DFT results

Compound & Space group & System & Method & Remark & Anisotropic ¹⁹⁵Pt hyperfine coupling constant b (A∥ = a + 2b) [MHz] \\
\hline
rutile TiO2 & P42/mnm & Pt on Ti's site, charge +1, spin 1/2, about C1 symmetry, nucleus: Pt with 6 O at 1.90 to 1.99 Å, part of the defect, 1.9 Å from the atom with the most spin & r2SCAN on HSE06 geometries & transition-metal guests' couplings missed their lab check; the orbital term is left out, and may be large; in a test radical the isotropic part was over 25% off the all-electron value & -135 \\